Ni in place of one Si atom in the top plane of the Si-terminated MnP-type RhSi(011) surface, axes b < a < c | rev-vdW-DF2 | height of Ni above the clean surface's top atoms 0.23 Å | displacement of Ni from the lattice site 0.29 Å | distance from Ni to the nearest Si 2.37 Å | distance from Ni to the nearest Rh 2.49 Å | Bader charge of Ni 0.03 e | largest displacement of a host atom 0.16 Å
Ni_Ti in TiSi2(111) (C54 phase, Si-terminated, site depth 1.0 Å), c > b > a cell setting | rev-vdW-DF2 (remark: the clean surface is partly reconstructed) | height of Ni above the clean surface's top atoms -1.27 Å | displacement of Ni from the lattice site 0.34 Å | distance from Ni to the nearest Si 2.36 Å | Bader charge of Ni -0.39 e | largest displacement of a host atom 0.36 Å